Calculated properties

compound & symmetry & system & method & remark & result \\
\hline
Ge (germanium) & - & Li$_{i}$ center, q = +1, defect density 1×10²⁰ cm⁻³, without phonon-carrier scattering & r²SCAN + T-matrix and Boltzmann transport & this method missed its lab check on dopants that give free carriers & mean defect-induced phonon scattering rate at 0.5 THz 0.0012 ns⁻¹; mean defect-induced phonon scattering rate at 1 THz 0.026 ns⁻¹; mean defect-induced phonon scattering rate at 1.5 THz 0.21 ns⁻¹; mean defect-induced phonon scattering rate at 2 THz 3.6 ns⁻¹; mean defect-induced phonon scattering rate at 3 THz 17 ns⁻¹; mean defect-induced phonon scattering rate at 4 THz 15 ns⁻¹ \\
beta-silicon nitride & - & silicon vacancies, q = -4, defect density 1×10²⁰ cm⁻³, without phonon-carrier scattering & HSE06 (partly with r²SCAN force constants) + T-matrix and Boltzmann transport & the same calculation in r2SCAN missed its lab check on dopants that give free carriers; the defect's scattering is probably a little low; this method makes the pure crystal's conductivity far too high; a lower structure may have been missed; this charge state may not be the stable one & mean defect-induced phonon scattering rate at 2 THz 1.3 ns⁻¹; mean defect-induced phonon scattering rate at 3 THz 17 ns⁻¹; mean defect-induced phonon scattering rate at 4 THz 25 ns⁻¹; mean defect-induced phonon scattering rate at 6 THz 250 ns⁻¹; mean defect-induced phonon scattering rate at 8 THz 240 ns⁻¹; mean defect-induced phonon scattering rate at 12 THz 190 ns⁻¹ \\
ZnInGaO$_{4}$ (indium gallium zinc oxide) & R3m & Sb$_{Zn}$ center, ordered cell, defect charge +3, defect density 1e20 cm⁻³, scattering by free carriers not included & r²SCAN + T-matrix and Boltzmann transport & this method missed its lab check on dopants that give free carriers; the defect's scattering is probably a little low; the real, disordered material conducts heat much less well & mean defect-induced phonon scattering rate at 0.5 THz 0.076 ns⁻¹; mean defect-induced phonon scattering rate at 1 THz 1.3 ns⁻¹; mean defect-induced phonon scattering rate at 1.5 THz 9.8 ns⁻¹; mean defect-induced phonon scattering rate at 2 THz 71 ns⁻¹; mean defect-induced phonon scattering rate at 3 THz 87 ns⁻¹; mean defect-induced phonon scattering rate at 4 THz 110 ns⁻¹ \\
InP (indium phosphide) & - & Au$_{In}$ center, q = -2, defect density 1×10²⁰ cm⁻³, without phonon-carrier scattering & PBEsol (partly with r²SCAN force constants) + T-matrix and Boltzmann transport & the same calculation in r2SCAN missed its lab check on dopants that give free carriers; the defect's scattering is probably a little low & mean defect-induced phonon scattering rate at 0.5 THz 0.076 ns⁻¹; mean defect-induced phonon scattering rate at 1 THz 13 ns⁻¹; mean defect-induced phonon scattering rate at 1.5 THz 40 ns⁻¹; mean defect-induced phonon scattering rate at 2 THz 41 ns⁻¹; mean defect-induced phonon scattering rate at 3 THz 10 ns⁻¹ \\